Calculated properties

Within DFT (r2SCAN), GaSb [F-43m] (uniaxial strain ⊥ (110), zero transverse strain) is found to have a distance between the Ga-Sb neighbours that the load stretches most (at 15% tensile strain) of 2.888 Å, a distance between the Ga-Sb neighbours that the load stretches most (at 18% tensile strain) of 2.941 Å, a distance between the Ga-Sb neighbours that the load stretches most (at 21% tensile strain) of 2.995 Å, a distance between the Ga-Sb neighbours that the load stretches most (at 24% tensile strain) of 3.056 Å, a distance between the Ga-Sb neighbours that the load stretches most (at 27% tensile strain) of 3.115 Å and a distance between the Ga-Sb neighbours that the load stretches most (at 30% tensile strain) of 3.183 Å.